Relaxed structures from a DFT study of gaseous Co(tBu-dad)2; name: bis(1,4-di-tert-butyl-1,4-diazabutadiene)cobalt

They can include metastable forms and fragments. An ion may have rearranged or come apart. Learned potentials proposed many of the starting structures.

The neutral form of Co(tBu-dad)2 (20 C, 1 Co, 40 H and 4 N atoms, doublet), relaxed in ωB97X-D3(BJ):
65
pbc="F F F"
Co 0 -0.001 0
C -0.632 3.808 1.322
C -1.397 2.762 0.497
C -2.912 2.99 0.62
C -0.987 2.872 -0.975
N -1.031 1.409 0.946
C -1.373 0.988 2.158
C -0.978 -0.311 2.543
N -0.279 -1.033 1.674
C 0.142 -2.402 2.012
C 1.042 -2.888 0.871
C -1.091 -3.313 2.118
C 0.935 -2.424 3.328
H -0.893 3.74 2.39
H 0.453 3.651 1.226
H -0.867 4.828 0.977
H -3.461 2.213 0.067
H -3.188 3.972 0.205
H -3.246 2.964 1.669
H 0.088 2.671 -1.092
H -1.528 2.131 -1.583
H -1.203 3.877 -1.37
H -1.943 1.615 2.851
H -1.25 -0.696 3.532
H 1.933 -2.249 0.783
H 0.506 -2.841 -0.089
H 1.368 -3.926 1.042
H -1.653 -3.305 1.171
H -0.794 -4.351 2.336
H -1.767 -2.975 2.918
H 0.313 -2.124 4.185
H 1.792 -1.735 3.269
H 1.317 -3.437 3.53
C -2.779 -1.039 -1.176
C -1.749 -1.23 -2.294
C -2.224 -0.49 -3.554
C -1.583 -2.729 -2.588
N -0.476 -0.675 -1.806
C 0.576 -0.598 -2.613
C 1.777 -0.077 -2.086
N 1.787 0.298 -0.813
C 3.005 0.87 -0.215
C 3.305 2.235 -0.853
C 4.202 -0.077 -0.394
C 2.726 1.054 1.281
H -3.754 -1.466 -1.462
H -2.914 0.03 -0.954
H -2.439 -1.528 -0.25
H -1.535 -0.636 -4.399
H -3.216 -0.855 -3.864
H -2.299 0.591 -3.357
H -0.832 -2.898 -3.376
H -2.535 -3.171 -2.922
H -1.252 -3.261 -1.683
H 0.532 -0.925 -3.657
H 2.663 0.01 -2.724
H 4.194 2.696 -0.393
H 2.451 2.916 -0.715
H 3.491 2.136 -1.934
H 4.467 -0.204 -1.455
H 5.087 0.32 0.127
H 3.969 -1.07 0.021
H 1.846 1.697 1.433
H 2.511 0.085 1.755
H 3.589 1.513 1.789

The cation of Co(tBu-dad)2 (20 C, 1 Co, 40 H and 4 N atoms, charge +1, triplet), relaxed in ωB97X-D3(BJ):
65
pbc="F F F"
Co -0.007 -0.008 -0.03
C -2.488 2.551 -0.147
C -1.444 2.691 0.966
C -0.224 3.451 0.436
C -2.041 3.41 2.176
N -0.979 1.312 1.272
C -1.12 0.774 2.412
C -0.633 -0.623 2.624
N -0.089 -1.24 1.659
C 0.417 -2.634 1.774
C 0.271 -3.215 3.181
C 1.89 -2.595 1.357
C -0.385 -3.462 0.764
H -2.06 2.029 -1.014
H -3.372 1.995 0.204
H -2.817 3.549 -0.471
H 0.538 3.58 1.22
H -0.532 4.449 0.091
H 0.228 2.915 -0.413
H -2.94 2.902 2.559
H -1.31 3.517 2.993
H -2.343 4.422 1.873
H -1.589 1.285 3.262
H -0.769 -1.064 3.618
H -0.783 -3.283 3.494
H 0.833 -2.633 3.927
H 0.679 -4.236 3.186
H 2.493 -2.019 2.075
H 2.29 -3.619 1.32
H 1.999 -2.144 0.36
H -0.284 -3.04 -0.247
H -1.451 -3.494 1.032
H -0.003 -4.493 0.747
C -2.602 -0.059 -3.268
C -1.957 -1.028 -2.266
C -1.782 -2.41 -2.912
C -2.844 -1.149 -1.024
N -0.645 -0.502 -1.817
C 0.317 -0.302 -2.705
C 1.554 0.2 -2.239
N 1.674 0.44 -0.942
C 2.952 0.969 -0.409
C 2.773 1.137 1.103
C 3.27 2.331 -1.045
C 4.094 -0.019 -0.686
H -3.599 -0.421 -3.561
H -2 0.036 -4.184
H -2.717 0.944 -2.83
H -1.302 -3.113 -2.216
H -2.762 -2.823 -3.197
H -1.166 -2.356 -3.822
H -2.398 -1.838 -0.292
H -3.838 -1.536 -1.289
H -2.98 -0.169 -0.544
H 0.174 -0.514 -3.769
H 2.376 0.38 -2.939
H 3.69 1.53 1.565
H 2.542 0.172 1.577
H 1.956 1.84 1.322
H 2.457 3.049 -0.867
H 4.194 2.745 -0.613
H 3.42 2.244 -2.131
H 3.878 -1.005 -0.249
H 4.261 -0.152 -1.765
H 5.033 0.352 -0.248

The anion of Co(tBu-dad)2 (20 C, 1 Co, 40 H and 4 N atoms, charge -1, triplet), relaxed in ωB97X-D3(BJ):
65
pbc="F F F"
Co 0.016 -0.004 -0.037
C 0.892 -2.948 0.807
C 0.208 -2.374 2.054
C -0.969 -3.281 2.452
C 1.226 -2.293 3.204
N -0.264 -1.03 1.7
C -0.955 -0.308 2.573
C -1.371 0.985 2.185
N -1.044 1.411 0.972
C -1.462 2.74 0.512
C -2.996 2.814 0.425
C -0.862 2.936 -0.886
C -0.932 3.836 1.452
H 0.182 -3 -0.031
H 1.706 -2.285 0.478
H 1.297 -3.954 1.008
H -1.47 -2.921 3.366
H -0.62 -4.311 2.64
H -1.714 -3.308 1.642
H 2.066 -1.643 2.917
H 0.768 -1.877 4.116
H 1.626 -3.293 3.446
H -1.209 -0.68 3.575
H -1.95 1.6 2.889
H -3.461 2.671 1.414
H -3.373 2.028 -0.247
H -3.32 3.793 0.032
H -1.193 2.133 -1.56
H -1.155 3.913 -1.307
H 0.235 2.87 -0.845
H 0.162 3.759 1.541
H -1.364 3.75 2.462
H -1.181 4.838 1.062
C -2.735 -1.285 -1.11
C -1.751 -1.236 -2.287
C -2.348 -0.333 -3.389
C -1.587 -2.668 -2.843
N -0.499 -0.705 -1.783
C 0.59 -0.604 -2.64
C 1.751 -0.079 -2.147
N 1.77 0.336 -0.821
C 2.996 0.872 -0.264
C 3.492 2.109 -1.046
C 4.119 -0.189 -0.236
C 2.695 1.302 1.179
H -3.726 -1.657 -1.423
H -2.852 -0.281 -0.673
H -2.343 -1.938 -0.315
H -1.651 -0.243 -4.238
H -3.308 -0.727 -3.771
H -2.519 0.679 -2.989
H -0.892 -2.684 -3.698
H -2.553 -3.087 -3.18
H -1.171 -3.325 -2.063
H 0.528 -0.936 -3.684
H 2.637 0.011 -2.787
H 4.397 2.546 -0.586
H 2.702 2.877 -1.066
H 3.732 1.849 -2.089
H 4.336 -0.552 -1.253
H 5.055 0.212 0.195
H 3.798 -1.054 0.366
H 1.911 2.075 1.187
H 2.31 0.447 1.756
H 3.594 1.699 1.681
